Simulation summary

Formula	Space group	System	Method	Remark	Result
Al3Y2Si2	#12	(100) in-plane biaxial strain of -2.4%	r²SCAN	-	distance from silicon to the furthest atom in its first coordination sphere 2.983 angstrom; lattice strain perpendicular to the (100) planes 1.170 %
CoMn	P4/mmm	-	HSE06	doubtful: the cells may be in different spin or electronic states, so their differences needn't come from the stated change	V/N 14.1 Å3/atom
Ta3CP	#63	-	PBEsol	-	density of states within about 0.2 eV of the Fermi energy 0.499 states/eV per atom
SnMn7	#139	-	MACE-MPA-0 (machine-learned potential)	not the ground state	shear modulus (VRH average) 65.73 GPa; E_Hill 166.0 GPa; elastic constant C11 205.4 GPa; elastic constant C12 77.46 GPa; elastic constant C13 94.07 GPa; elastic constant C33 128.3 GPa